DFT results

DFT-LDA predicts that the (001) surface of NiCu2Sn4 (C2/m) (10.3 Å film) has a N(E) within ~0.2 eV of EF of 0.391 states/eV per atom.

r2SCANh gives C at the Ge position (C_Ge) (site 2 of 2) in orthorhombic germanium disulfide (GeS2) (Fdd2) (1 of 12 replaced) a computed largest eigenvalue gap in the neighborhood of the Fermi level of 3.263 eV and a computed HOMO-LUMO gap of 3.263 eV. As measured, undoped GeS2 (phase not stated) has a band gap of 3.4 eV.

AM05 gives Ge at the B position (Ge_B) (site 2 of 2) in triclinic LiZnBO3 (P-1) (1 of 8 replaced) (remark: doubtful: it includes the strain energy of another functional's geometry) a substitution energy of 4.2 eV.

r2SCAN+rVV10 predicts that rhombohedral Zn2Cr3GaSe8 (R-3m) (remark: not the ground state) has a maximum atom-resolved spin moment of 3.023 Bohr magnetons.

HSE06 hybrid DFT predicts that Ir at the Sr position (Ir_Sr) (10-fold site) in palmierite-type strontium orthovanadate (1 of 6 replaced) (remark: doubtful: differences from other cells or methods may come from unequal k-meshes, smearings or other settings) has a maximum atom-resolved spin moment of 2.014 Bohr magnetons.

r2SCAN meta-GGA gives monoclinic Co2Ni2IrAl5 (C2/m) a N(E) within ~0.4 eV of EF of 0.459 states/eV per atom and an energy of mixing ΔE_mix (reference states: Co2Ni3Al5 and Co2Ir3Al5, both in space group C2/m) of 4.126 meV/atom.

HISS gives tetragonal FeNiAl2 (P4/mmm) a N(E) within ~0.4 eV of EF of 0.226 states/eV per atom.

PET-MAD-S 1.6 (machine-learned potential) predicts that Bi at the Pt position (Bi_Pt) in moncheite (platinum ditelluride) (1 of 9 replaced) has a substitution energy of 1.7 eV.

HSE06 hybrid DFT predicts that La at the Ba position (La_Ba) in trigonal ordered Ba0.5Sr0.5PtGa (P-3m1) (1 of 4 replaced) has a N(E) within ~0.4 eV of EF of 0.549 states/eV per atom.

PET-MAD-S 1.6 (machine-learned potential) predicts that monoclinic NbV7W6 (Pm) has a bulk modulus B0 of 190 GPa.

rev-vdW-DF2 predicts that monoclinic In2Se5 (C2/m) has a formation energy per atom of -0.3 eV atom⁻¹.

HSE06 hybrid DFT predicts that tetragonal Na2SrCoO4 (I-4) has a computed band gap Eg of 2.4 eV.

GGA-PBEsol predicts that Co at the Ni position (Co_Ni) in antiperovskite Fe3NiN (1 of 8 replaced) has a length of lattice vector a of 3.701 Å, a mean dopant–neighbour distance over the 12 closest atoms of 2.608 Å and a relative change in volume per atom of 0.051 %.

GGA-PBEsol predicts that a (10-10)-cut slab of MnNi5 (thickness ≈ 7 Å, indexed as {11-20} in the underlying hexagonal cell) has a N(E) within ~0.2 eV of EF of 1.583 states/eV per atom, a spin polarization P close to the Fermi level of -54.27 % and a maximum atom-resolved spin moment of 3.078 Bohr magnetons.

DFT-LDA predicts that W substituting for Nb in NbRu3Si2 (P4/mmm) (1 in 4) has a N(E) within ~0.4 eV of EF of 0.552 states/eV per atom.

r2SCAN meta-GGA gives I at the Se position (I_Se) in hexagonal CeSeH (P63/mmc) (1 of 8 replaced) (remark: doubtful: the cell isn't fully relaxed) a net spin magnetisation per cell of 8.987 Bohr magnetons and a maximum atom-resolved spin moment of 1.064 Bohr magnetons.